Formula	Symmetry	Theory	Remark	Formation energy referenced to the P-62m phases of Ca3As2P and Sr3As2P [meV atom⁻¹]
Ca2SrAs2P	Amm2, No. 38	BEEF-vdW	doubtful: it includes the strain energy of another functional's geometry	10.96